Computed values

reaction Ni(EtCp)* → Ni(cyclo[C(CHCH3)CHCHCHCH])* + H* on Ni/Si-terminated NiSi(010) (axes b < a < c) / harmonic transition-state theory on r²SCAN+rVV10//rev-vdW-DF2 (remark: the same calculation in rev-vdW-DF2 missed its lab check on barriers; the barrier may be too low, as DFT didn't follow the whole path) / log₁₀ of the forward rate constant k_f (s⁻¹) at 200 °C 7.1 / log₁₀ of the forward rate constant k_f (s⁻¹) at 300 °C 8.2 / log₁₀ of the forward rate constant k_f (s⁻¹) at 400 °C 8.9
reaction Ti(N(CH3)2)2Cl2* → Ti(N(CH3)2)2Cl* + Cl* on Si-terminated C54-TiSi2(111) precovered with 13.9 H per nm², periodic surface cell of 1.36 square nanometres / harmonic transition-state theory on rev-vdW-DF2 (remark: this method missed its lab check on clean surfaces' barriers; the surface itself rearranges; may include a further rebuilding of the surface; may be too fast, as any rise to the separated fragments isn't counted) / log₁₀ of the forward rate constant k_f (s⁻¹) at 200 °C 1.7 / log₁₀ of the forward rate constant k_f (s⁻¹) at 300 °C 3.5 / log₁₀ of the forward rate constant k_f (s⁻¹) at 400 °C 4.7
reaction Hf(MeCp)(CH3)* → Hf(CH3)* + (MeCp)* on Hf/N-terminated HfN(100) / harmonic transition-state theory on RPBE//rev-vdW-DF2 (remark: DFT didn't follow the whole path) / log₁₀ of the forward rate constant k_f (s⁻¹) at 200 °C -9.3 / log₁₀ of the forward rate constant k_f (s⁻¹) at 300 °C -5.5 / log₁₀ of the forward rate constant k_f (s⁻¹) at 400 °C -2.8 / common logarithm of the rate constant of the back reaction in s⁻¹ per site, at 300 °C and unit coverages 7.7
the reaction SiClI2* → SiClI* + I* on Si/Ti-terminated Ti5Si3(0001) / harmonic transition-state theory on optB88-vdW//rev-vdW-DF2 (remark: the same calculation in rev-vdW-DF2 missed its lab check on barriers; the program warned about an electronic state) / log₁₀ of the forward rate constant k_f (s⁻¹) at 200 °C 6.6 / log₁₀ of the forward rate constant k_f (s⁻¹) at 300 °C 7.6 / log₁₀ of the forward rate constant k_f (s⁻¹) at 400 °C 8.4 / common logarithm of the rate constant of the back reaction in s⁻¹ per site, at 300 °C and unit coverages -5.2
reaction Ru(MeCp)2* → Ru(MeCp)* + (MeCp)* on Ru(0001) precovered with 7.5 O per nm², periodic surface cell of 1.59 square nanometres / harmonic transition-state theory on RPBE//rev-vdW-DF2 (remark: DFT didn't follow the whole path; may be too fast, as any rise to the separated fragments isn't counted; the reactant is unbound in this method, so this means little) / log₁₀ of the forward rate constant k_f (s⁻¹) at 200 °C -8.7 / log₁₀ of the forward rate constant k_f (s⁻¹) at 300 °C -4.9 / log₁₀ of the forward rate constant k_f (s⁻¹) at 400 °C -2.2
the reaction Co(cyclo[CCHCHCHCH])(CO)2* → Co(CO)2* + cyclo[CCHCHCHCH]* on Co(0001) / harmonic transition-state theory on RPBE//rev-vdW-DF2 (remark: a ligand is bound by another atom than usual; an adsorbate's ring lies on the surface, and has nearly left its metal) / log₁₀ of the forward rate constant k_f (s⁻¹) at 200 °C 3.0 / log₁₀ of the forward rate constant k_f (s⁻¹) at 300 °C 4.7 / log₁₀ of the forward rate constant k_f (s⁻¹) at 400 °C 5.9
elementary step CHCHCCHC* + * → CHCHCCH* + C* on Rh(100) / harmonic transition-state theory on RPBE//rev-vdW-DF2 / log₁₀ of the forward rate constant k_f (s⁻¹) at 200 °C 2.8 / log₁₀ of the forward rate constant k_f (s⁻¹) at 300 °C 4.6 / log₁₀ of the forward rate constant k_f (s⁻¹) at 400 °C 5.9 / common logarithm of the rate constant of the back reaction in s⁻¹ per site, at 300 °C and unit coverages -3.2
reaction RuCp2* → Ru(Cp)* + (Cp)* on Al/Ru-terminated RuAl(110) / harmonic transition-state theory on optB88-vdW//rev-vdW-DF2 (remark: the same calculation in rev-vdW-DF2 missed its lab check on barriers; the path may rise further; only an estimate, as no saddle converged) / log₁₀ of the forward rate constant k_f (s⁻¹) at 200 °C -7.3 / log₁₀ of the forward rate constant k_f (s⁻¹) at 300 °C -3.8 / log₁₀ of the forward rate constant k_f (s⁻¹) at 400 °C -1.4 / common logarithm of the rate constant of the back reaction in s⁻¹ per site, at 300 °C and unit coverages -20.1 / reactive sticking coefficient at 300 °C (log10) -12.8
Al(CH3)3Br* + ZrBr3* → Al(CH3)2Br* + Zr(CH3)Br3* on the Al-terminated (110) surface of D0₂₃ ZrAl3 / harmonic transition-state theory on rev-vdW-DF2 (remark: this method missed its lab check on barriers; the saddle is only one stage's, and another may be higher; DFT didn't follow the whole path) / log10 of the forward rate coefficient in s⁻¹ per surface site at 200 °C, for unit coverages of the reactants 9.0 / log10 of the forward rate coefficient in s⁻¹ per surface site at 300 °C, for unit coverages of the reactants 9.3 / log10 of the forward rate coefficient in s⁻¹ per surface site at 400 °C, for unit coverages of the reactants 9.6 / common logarithm of the rate constant of the back reaction in s⁻¹ per site, at 300 °C and unit coverages 2.4
the reaction CH3CCHC(CH2)O* → CH2CCHC(CH2)O* + H* on Al/Cu-terminated η2-CuAl(001) (axes b < c < a) / harmonic transition-state theory on optB88-vdW//rev-vdW-DF2 (remark: the same calculation in rev-vdW-DF2 missed its lab check on barriers) / log₁₀ of the forward rate constant k_f (s⁻¹) at 200 °C -2.0 / log₁₀ of the forward rate constant k_f (s⁻¹) at 300 °C 0.4 / log₁₀ of the forward rate constant k_f (s⁻¹) at 400 °C 2.2 / common logarithm of the rate constant of the back reaction in s⁻¹ per site, at 300 °C and unit coverages 3.0
reaction AlH3(N(CH3)3)* → AlH3* + N(CH3)3* on Al-terminated γ-TiAl(110) precovered with 7.3 Br per nm², periodic surface cell of 1.37 square nanometres / harmonic transition-state theory on RPBE//rev-vdW-DF2 (remark: the surface itself rearranges; the layer rearranges into a lower form than its reference; an adsorbed state may be short-lived; it may split as it lands; the layer has a lower arrangement that the search missed; the barrier may be too high, as the path starts above the reactants' lowest state; the saddle has no imaginary mode on a rigid slab; counts from the reactant's rearranged layer; the top may be too high, as its layer is in a higher form than the reactant's; may include a further rebuilding of the surface; may be too fast, as any rise to the separated fragments isn't counted) / log₁₀ of the forward rate constant k_f (s⁻¹) at 200 °C 2.5 / log₁₀ of the forward rate constant k_f (s⁻¹) at 300 °C 4.4 / log₁₀ of the forward rate constant k_f (s⁻¹) at 400 °C 5.7
CHCHCH* dissociation into C2H2* and CH* on the Co/Si-terminated CoSi2(110) surface / harmonic transition-state theory on r²SCAN+rVV10//rev-vdW-DF2 (remark: the same calculation in rev-vdW-DF2 missed its lab check on barriers; the barrier may be too low, as DFT didn't follow the whole path; a much lower path may exist) / log₁₀ of the forward rate constant k_f (s⁻¹) at 200 °C -10.1 / log₁₀ of the forward rate constant k_f (s⁻¹) at 300 °C -5.9 / log₁₀ of the forward rate constant k_f (s⁻¹) at 400 °C -3.0 / common logarithm of the rate constant of the back reaction in s⁻¹ per site, at 300 °C and unit coverages -1.0